DFT results

When cubic Ca<sub>7</sub>MgSi<sub>4</sub> in P-43m, no. 215 is calculated with hybrid DFT (HSE06), the energy of mixing from Mg2Si and Ca2Si in the Fm-3m structure is 20.03 meV/atom.